{"formula": "Sr3Cu4Zn4", "sg": "C2/m", "xc": "r2SCAN meta-GGA", "colour CIELAB (L*)": 88, "colour CIELAB (a*)": -2, "colour CIELAB (b*)": 7, "colour CIELAB (C*)": 7}
{"formula": "InYLa2C", "sg": "No. 123", "xc": "r2SCAN meta-GGA", "colour CIELAB (L*)": 76, "colour CIELAB (a*)": -2, "colour CIELAB (b*)": 4, "colour CIELAB (C*)": 5}
{"formula": "Sn2PdSrSi", "sg": "No. 107", "xc": "r2SCAN meta-GGA", "colour CIELAB (L*)": 78, "colour CIELAB (a*)": -1, "colour CIELAB (b*)": -5, "colour CIELAB (C*)": 5}
{"formula": "Au2Ba2Ge", "sg": "No. 12", "xc": "r2SCAN meta-GGA", "colour CIELAB (L*)": 75, "colour CIELAB (a*)": -4, "colour CIELAB (b*)": 15, "colour CIELAB (C*)": 15}